cadmium dolomite (MgCdC2O6), Al substituting for C, 1-in-8 replacement / PBE / lattice constant a 4.890 Å / lattice constant c 15.90 Å / mean distance from the doped site to its 3 nearest neighbours 1.725 Å / change in volume per atom 2.178 %